| compound | symmetry | case | method | remark | result |
|---|---|---|---|---|---|
| tetragonal Nb$_5$Ta$_2$Ti | I4/mmm, tetragonal | neutral niobium vacancy (next to 8 Nb), calculated in a cell of 32 atoms | r²SCAN+rVV10+SOC | - | density of electronic states g(E) within roughly 0.4 eV on either side of the Fermi level 1.423 states/eV per atom |
| monoclinic Al$_4$Ga$_3$InN$_6$P$_2$ | Cm, monoclinic | - | DFT-r2SCAN | - | theoretical E$_g$ 0.38 eV |
| hexagonal Zr$_4$AsN$_2$S | P-6m2, hexagonal | (11-20) slab, 6.8 Å slab | r²SCAN+D3(BJ) | - | surface energy γ 2.10 J m-2 |
| Ba6Sr2Pd | Fm-3m | (111) surface, 7.2 Å film | DFT-PBEsol | - | surface energy γ 0.29 J m-2 |
| trigonal Zn$_2$CdSe$_2$Te | P3m1, trigonal | - | Stillinger-Weber (force field) | - | G$_{VRH}$ 28.15 GPa; Young's modulus (Voigt–Reuss–Hill average) 73.44 GPa; elastic stiffness constant C$_{11}$ 111.4 GPa; elastic stiffness constant C$_{12}$ 47.18 GPa; elastic stiffness constant C$_{13}$ 38.05 GPa; elastic stiffness constant C$_{33}$ 96.37 GPa |
| La3Co3Sb | P63/m | Pb substituting for Sb, 1 in 4 | DFT-r2SCAN | - | mean distance between the dopant and its 9 nearest neighbours 3.498 Å; change in average atomic volume 0.999 % |
| monoclinic ZnSnSeTe | Cm, monoclinic | neutral tellurium vacancy, 36 atoms per supercell, pure elements as reference | PET-OMat-S (machine-learned potential) | doubtful: it includes the strain energy of another functional's geometry | formation enthalpy 0.86 eV |
| orthorhombic SnPb$_4$Se$_2$Te$_3$ | Imm2, orthorhombic | (010) slab, 12.6 Å slab | DFT-HSE06 | - | surface energy γ 0.09 J m-2 |
| trigonal Al$_6$Cu$_3$Ag | P3m1, trigonal | substitutional lead impurity at the aluminum site (site 2 of 6), sublattice concentration 1/18 | DFT-PBEsol | - | density of electronic states g(E) within roughly 0.4 eV on either side of the Fermi level 0.308 states/eV per atom |
| monoclinic Cu$_2$MgP$_2$O$_8$ | C2, monoclinic | neutral oxygen vacancy (site 3 of 4), calculated in a cell of 52 atoms | DFT-r2SCAN | - | maximum change in position of a host atom 1.520 Å |
| tetragonal LaBaS$_2$F | P4/nmm, tetragonal | - | DFT-PBEsol | - | E$_f$ -2.65 eV atom⁻¹ |
| trigonal WNb$_2$Se$_2$Te$_4$ | P3m1, trigonal | - | r²SCAN+rVV10 | - | density of electronic states g(E) within roughly 0.4 eV on either side of the Fermi level 0.586 states/eV per atom |